We ran DFT-r2SCAN on BaSrMgAg [F-43m, #216] and found that its volume is 35 Å³/atom.
When Mg4Ag3In [P4/mmm, #123] is calculated with DFT-r2SCAN, the volume is 19 Å³/atom.
When CsAgNpSe3 [Cmcm, #63] is calculated with r²SCAN+rVV10, the volume is 30 Å³/atom.
When C10H12AgF3N2O2 [P-1, #2] is calculated with r²SCAN+rVV10, the volume is 9 Å³/atom.